Calculated properties

Calculations on pyrite-type P2Pt [Pa-3, no. 205] with GGA-PBE yield a magnetic moment per atom of 0.00 μB per atom.

With r2SCAN+rVV10, we obtain for I7STa3 [P3m1, no. 156] a magnetic moment per atom of 0.00 μB per atom.

Calculations on ReO3-type F3Sc with PBE0 yield a magnetic moment per atom of 0.00 μB per atom.

Calculations on B4MoSc [R-3m, no. 166] with r²SCAN yield a magnetic moment per atom of 0.00 μB per atom.

With r2SCAN+rVV10, we obtain for Co3CrH4O8 [P-1, no. 2] a magnetic moment per atom of 0.00 μB per atom.

With r²SCAN, we obtain for A15 Cr3Si a magnetic moment per atom of 0.00 μB per atom.

With r²SCAN, we obtain for BiPbPd6 [P4/mmm, no. 123] a magnetic moment per atom of 0.00 μB per atom.

With r²SCAN, we obtain for BeLi2Sb2Zn [I-42d, no. 122] a magnetic moment per atom of 0.00 μB per atom.

With r2SCAN+rVV10, we obtain for Mn2NaP2Rb [P4/nmm, no. 129] a magnetic moment per atom of 0.00 μB per atom.

With HSE, we obtain for chalcopyrite-type N2NaP a magnetic moment per atom of 0.00 μB per atom.

Calculations on LuO6Sr2Ta [P21/m, no. 11] with r²SCAN yield a magnetic moment per atom of 0.00 μB per atom.

With HSE, we obtain for F7LaPb2 [Imm2, no. 44] a magnetic moment per atom of 0.00 μB per atom.

Calculations on AlSb2Te2BrCl4 [C2/c] with r2SCAN+rVV10 yield a magnetic moment per atom of 0.00 μB per atom.

Calculations on LiNd3NiO8Yb [C2, no. 5] with r2SCAN+U (remark: 4f moments left out) yield a magnetic moment per atom of 0.00 μB per atom.

Calculations on β-MoB2 [R-3m] with GGA-PBEsol yield a magnetic moment per atom of 0.00 μB per atom.

With r2SCAN+rVV10, we obtain for Sr3SbI3 [Pm-3m] a magnetic moment per atom of 0.00 μB per atom.

Calculations on CoO3Sn [R-3, no. 148] with GGA-PBE yield a magnetic moment per atom of 0.00 μB per atom.

With HSE, we obtain for Pt3Rb2S4 [Fmmm, no. 69] a magnetic moment per atom of 0.00 μB per atom.

With r2SCAN+rVV10, we obtain for EuIn2O4 [Fd-3m, no. 227] a magnetic moment per atom of 0.00 μB per atom.

With r²SCAN, we obtain for CaFeOSe [Cmc21] a magnetic moment per atom of 0.00 μB per atom.

With GGA-PBE, we obtain for NaPSr [P-62m, no. 189] a magnetic moment per atom of 0.00 μB per atom.

With r²SCAN, we obtain for Au7Ga7Gd4Pt2 [P-4m2, no. 115] a magnetic moment per atom of 0.00 μB per atom.

Calculations on HS2Ta [P3m1, no. 156] with GGA-PBE yield a magnetic moment per atom of 0.00 μB per atom.

With r2SCAN+rVV10, we obtain for CoKS2 [I-4m2, no. 119] a magnetic moment per atom of 0.02 μB per atom.

With r²SCAN, we obtain for MnRb2S4 [I41/amd, no. 141] a magnetic moment per atom of 0.00 μB per atom.

Calculations on Ba4CaMn2MoO12 [R3m] with r2SCAN+U yield a magnetic moment per atom of 0.00 μB per atom.

With r²SCAN, we obtain for Cs2F6Th [P-3, no. 147] a magnetic moment per atom of 0.00 μB per atom.

With r²SCAN, we obtain for KO2V [P41212, no. 92] a magnetic moment per atom of 0.50 μB per atom.

With r2SCAN+rVV10, we obtain for BaS3Sr2 [P63/mmc, no. 194] a magnetic moment per atom of 0.00 μB per atom.

With r²SCAN, we obtain for GaGe2Sb [Pmn21, no. 31] a magnetic moment per atom of 0.00 μB per atom.

With r2SCAN+U, we obtain for CaCrF6Na [P-31c, no. 163] (remark: the magnetic order is undecided) a magnetic moment per atom of 0.33 μB per atom.

With GGA-PBE, we obtain for BeLi2O4Si [Pc, no. 7] a magnetic moment per atom of 0.00 μB per atom.